First-principles data

a-Si₀.₉Zn₀.₁O₁.₉ gate dielectric on single-layer MoS₂ / dielectric-dependent PBE0 (remark: a learned potential made the glass; this method failed its lab check) / calculated Eg of the dielectric 8.902 eV
amorphous Y2O3 on monolayer MoS2 / dielectric-dependent PBE0 (remark: a learned potential made the glass; this method failed its lab check) / calculated Eg of the dielectric 5.464 eV
a-Ta₀.₈Ge₀.₂O₂.₄ gate dielectric on 4H-SiC / dielectric-dependent PBE0 (remark: a learned potential made the glass) / calculated Eg of the dielectric 5.790 eV
amorphous La0.9Mg0.1O1.45 on 4H-SiC / dielectric-dependent PBE0 (remark: a learned potential made the glass) / calculated Eg of the dielectric 5.160 eV
a-Al₀.₉Si₀.₁O₁.₁₃N₀.₂₈ gate dielectric on GaN / dielectric-dependent PBE0 (remark: a learned potential made the glass) / calculated Eg of the dielectric 6.080 eV
a-B₂O₃ gate dielectric on GaAs / dielectric-dependent PBE0 (remark: a learned potential made the glass; this method failed its lab check) / calculated Eg of the dielectric 10.384 eV
a-Sr₀.₅Ti₀.₅O₀.₉₁N₀.₃₉ gate dielectric on GaN / dielectric-dependent PBE0 (remark: a learned potential made the glass) / calculated Eg of the dielectric 4.151 eV
a-ScO₁.₂₉N₀.₁₄ gate dielectric on single-layer MoS₂ / dielectric-dependent PBE0 (remark: a learned potential made the glass; this method failed its lab check) / calculated Eg of the dielectric 5.055 eV
amorphous Sc0.7Tm0.3O0.91N0.39 on GaN / dielectric-dependent PBE0 (remark: a learned potential made the glass; 4f levels left out) / calculated Eg of the dielectric 3.835 eV
a-B₀.₈Mg₀.₂O₁.₂N₀.₁₃ gate dielectric on GaN / dielectric-dependent PBE0 (remark: a learned potential made the glass) / calculated Eg of the dielectric 8.235 eV
a-Sr₀.₈Al₀.₂O₀.₆₇N₀.₂₉ gate dielectric on GaAs / dielectric-dependent PBE0 (remark: a learned potential made the glass; this method failed its lab check) / calculated Eg of the dielectric 2.841 eV
a-SiO₁.₇₁N₀.₁₉ gate dielectric on 4H-SiC / dielectric-dependent PBE0 (remark: a learned potential made the glass) / calculated Eg of the dielectric 8.546 eV
amorphous Ba0.8Ga0.2O0.8N0.2 on 3C-SiC / dielectric-dependent PBE0 (remark: a learned potential made the glass; this method failed its lab check) / calculated Eg of the dielectric 2.527 eV
amorphous Lu0.6Sr0.4O0.79N0.34 on GaN / dielectric-dependent PBE0 (remark: a learned potential made the glass) / calculated Eg of the dielectric 3.030 eV
a-Ge₀.₆Mg₀.₄O₁.₃₇N₀.₁₅ gate dielectric on SiGe₃ / dielectric-dependent PBE0 (remark: a learned potential made the glass; this method failed its lab check) / calculated Eg of the dielectric 5.500 eV
a-Sc₀.₇Ba₀.₃O₀.₈₂N₀.₃₅ gate dielectric on AlGaAs₂ / dielectric-dependent PBE0 (remark: a learned potential made the glass; this method failed its lab check) / calculated Eg of the dielectric 3.471 eV